Computed values

## Cr5Ir intermetallic in P4/mmm, #123, (100)-plane biaxial strain: -1%
PBEsol+DMFT results
largest lasting moment of a d shell in the paramagnet: 0.902 μB
largest instantaneous moment of a d shell: 2.257 μB
mass enhancement of the quasiparticles: 1.616